r2SCAN for the defects, against the other code's G0W0 band edges predicts that AgInSi2O6 [C2/c, no. 15] has a p-type doping limit above G0W0's valence-band top of 0.94 eV and a n-type doping limit below G0W0's conduction-band bottom of 2.08 eV. r2SCAN for the defects, against the other code's G0W0 band edges gives tricadmium silicate (Cd3SiO5) [P4/nmm, no. 129] a p-type doping limit above G0W0's valence-band top of 1.46 eV and a n-type doping limit below G0W0's conduction-band bottom of -1.06 eV. r2SCAN for the defects, against the other code's G0W0 band edges gives MgSn3O7 [P-1] a p-type doping limit above G0W0's valence-band top of 2.28 eV and a n-type doping limit below G0W0's conduction-band bottom of -0.58 eV. r2SCAN for the defects, against the other code's G0W0 band edges predicts that Li2ZnGeS4 [Pmn21, no. 31] has a p-type doping limit above G0W0's valence-band top of 1.53 eV and a n-type doping limit below G0W0's conduction-band bottom of 1.10 eV. r2SCAN for the defects, against the other code's G0W0 band edges predicts that LiAl2SbTe2 [I-4m2, no. 119] has a p-type doping limit above G0W0's valence-band top of 1.05 eV and a n-type doping limit below G0W0's conduction-band bottom of 0.05 eV. r2SCAN for the defects, against the other code's G0W0 band edges gives SmZnAsO [R-3m, no. 166] a p-type doping limit above G0W0's valence-band top of -0.67 eV and a n-type doping limit below G0W0's conduction-band bottom of 0.48 eV.